Computed values

RPBE//rev-vdW-DF2 gives atomic F adsorbed on Mo(321) (remark: the same calculation in rev-vdW-DF2 missed its lab check on binding energies) a harmonic free energy of adsorption at 10 Pa (200 °C) of -4.34 eV, a harmonic free energy of adsorption at 10 Pa (300 °C) of -4.13 eV and a harmonic free energy of adsorption at 10 Pa (400 °C) of -3.92 eV.